Calculated properties

Calculations on TlTe2 (I4/mmm) with r2SCAN+rVV10 yield a degree of current spin polarization (negative when minority-spin dominated) of 0.0 %, a vF (rms) of 14.25 10⁵ m/s, a lowest Drude plasma frequency in any crystal direction of 0.45 eV, a ρ × λ of 16.6 10⁻¹⁶ Ω m², a best-axis ρλ product of 11.1 10⁻¹⁶ Ω m² and a resistivity × electron MFP, worst axis of 893.8 10⁻¹⁶ Ω m².
Calculations on CH3NH3SnCl3 (Pm) with r2SCAN+rVV10 yield a cell volume per atom of 14.8 A^3/atom.
Calculations on Gd3B2N3 (Cmmm) with GGA-PBEsol yield a fully quasi-harmonic average linear thermal expansivity at 300 K using the PBEsol functional of 8.4 ×10⁻⁶ K⁻¹ and a fraction of the positive thermal expansion canceled by negative-Grüneisen modes at 300 K (PBEsol) of 0.0 %.
With r2SCAN+rVV10, we obtain for BiGeSbSe4 (R3m) a lowest optic-mode frequency ω_opt,min of -5 cm-1 and a wavenumber of the highest vibrational mode at the Brillouin zone center with TO–LO splitting of 204 cm-1.
With r2SCAN+rVV10, we obtain for RbCdF3 (rubidium cadmium fluoride) (Pm-3m) a frequency of the lowest-lying optic mode at the zone centre of 73 cm-1 and a wavenumber of the highest vibrational mode at the Brillouin zone center with TO–LO splitting of 491 cm-1.
Calculations on Bi2Se3 (Cm) with r²SCAN yield a high-frequency relative permittivity of 20.34. Experimentally, Bi2Se3 (R-3m) has an electronic permittivity of 29 (in the basal plane, 298 K, from oscillator fit, free-carrier term separated, infrared reflectance).
Calculations on RbGeCl3 (rubidium germanium chloride) (Pna21) with r²SCAN yield a formation energy per atom of -1.49 eV atom⁻¹.
Calculations on KTaTe2 (P63/mmc) with HSE06+D3 yield a calculated band-gap energy of 1.05 eV.
With vdW-DF3-opt2, we obtain for CaSnS2 (P4/nmm) a net magnetization of 0.00 μB per atom.
Calculations on LiInGa (Pnma) with r²SCAN yield a flat-surface solar absorptance of 35 %, a plasmonic quality factor −ε1/ε2 at 350 nm of 1.10, a spectral reflectance at 350 nm of 69 %, a light transmittance τv of a layer of thickness 10 nm under daylight illumination of 16 %, a difference in %R between polarizations (λ = 350 nm) of 13 points and an intermediate-to-maximum principal plasma frequency ratio of 0.97.
With r²SCAN, we obtain for Zr5Rh3S (P63/mcm) a net magnetization of 0.00 μB per atom.
Calculations on Ca3La2Zn5Se4 (R-3m) (pair: Ca La) with PET-MAD, in a cluster expansion on structures that the potential relaxed and DFT didn't yield an order–disorder transition temperature from an MLIP-based cluster expansion of 2518 K, an anti-site defect concentration at T = 1000 K (MLIP-trained CE) of 4.9 % and an E_ord (MLIP-CE) of 52 meV per atom.
Calculations on Ba2HgBr6 (R-3) with r²SCAN yield a net magnetization of 0.00 μB per atom.
With r2SCAN+rVV10, we obtain for Pb6(Te2O6)(TeO3)2Br4 (C2/m) a crystal density of 7.41 g cm⁻³, an energy above the lowest-energy combination of other phases of -11 meV per atom and an atomization energy per atom of 3.91 eV atom⁻¹. When Pb6(Te2O6)(TeO3)2Br4 (monoclinic) is measured, the density is 7.295 g/cm³ (single crystal, calculated from X-ray cell).
With r²SCAN, we obtain for CaY2Ga6 (P6/mmm) a formation energy per atom of -0.70 eV atom⁻¹.
With r2SCAN+rVV10, we obtain for Pt2ZrSe6 (P-3m1) a crystal density of 7.42 g cm⁻³, an energy above the lowest-energy combination of other phases of 13 meV per atom and an atomization energy per atom of 4.63 eV atom⁻¹.